Q: What does r2SCAN+rVV10 give for a short-circuited Mo(110)/ZrO$_2$(001)/Mo(110) capacitor with a polar Pca2_1 film (8 cation planes thick, bcc Mo strained to fit the film, abrupt single-domain model, polarization counted from cubic fluorite, with 1/2 F added for each outermost cation at its top interface, polarized away from the top interface) (remark: not checked against measurements; includes any change in the interface's reconstruction)?
A: The energy change from the stoichiometric interface (relative to F2 at 0 K, uncorrected) is -4.25 eV per F added.

Task: estimate the spin-polarized r2SCAN+rVV10 on geometries relaxed without spin result for a ferroelectric Pca2_1 ZrO$_2$(001) film sandwiched between Ti-terminated TiN(111) electrodes under short-circuit conditions (8 cation planes thick, rock-salt TiN strained to fit the film, abrupt single-domain model, polarization counted from cubic fluorite, with 1/2 F added for each outermost cation at its top interface, polarized away from the top interface) (remark: not checked against measurements; includes any change in the interface's reconstruction).
Answer: energy change from the stoichiometric interface (relative to F2 at 0 K, uncorrected) -4.80 eV per F added

Q: What does PBEsol on r2SCAN+rVV10 geometries give for a shorted capacitor of polar (Pca21) HfO2 (001) between Ti-ended TiN(111) electrodes (8 cation planes thick, rock-salt TiN strained to fit the film, abrupt single-domain model, polarization counted from cubic fluorite, with 1/2 F added for each outermost cation at its top interface, polarized away from the top interface) (remark: not checked against measurements; includes any change in the interface's reconstruction)?
A: The energy change from the stoichiometric interface (relative to F2 at 0 K, uncorrected) is -4.36 eV per F added.